HSE06+D3(BJ) gives Na2IrNi (R3m) a net magnetization of 0.32 μ_B/atom.

optB86b-vdW+U gives Fe2BiNbO6 (R3) a net magnetization of 0.80 μ_B/atom.

BLYP gives GaAu$_{2}$Mn (Fm$\bar{3}$m) (uniaxially strained by +2.4% along [110], zero transverse strain) a net magnetization of 1.01 μ_B/atom.

DFT-PBEsol gives cubic perovskite CaFeO3 (Pm-3m) a net magnetization of 0.67 μ_B/atom.

DFT (LDA) predicts that Ni$_{3}$La$_{4}$O$_{8}$ (I4/mmm) has a net magnetization of 0.00 μ_B/atom.

DFT (LDA) predicts that CuCrTe$_{4}$ (P2/m) (fixed CrAuTe$_{4}$ cell) has a net magnetization of 0.46 μ_B/atom.

DFT (LDA) predicts that CoRhBaSb$_{2}$ (I$\bar{4}$m2) has a net magnetization of 0.27 μ_B/atom.

DFT (LDA) gives BiMn$_{2}$Se (C2/m) a net magnetization of 2.18 μ_B/atom.

B3PW91 gives ordered Mg$_{1.5}$Hg$_{0.5}$MnS$_{3}$ (P3m1) (remark: not the ground state) a net magnetization of 0.83 μ_B/atom.

DFT-HSE06 gives corundum V$_{2}$O$_{3}$ (-3% equibiaxial strain in (10$\bar{1}$0)) a net magnetization of 0.80 μ_B/atom.

DFT-PBEsol gives Ni$_{4}$CaO$_{8}$ (R$\bar{3}$m) (+1.5% equibiaxial strain in (0001)) a net magnetization of 0.14 μ_B/atom.

WC predicts that In$_{2}$FeSi (P6$_{3}$/mmc) has a net magnetization of 0.23 μ_B/atom.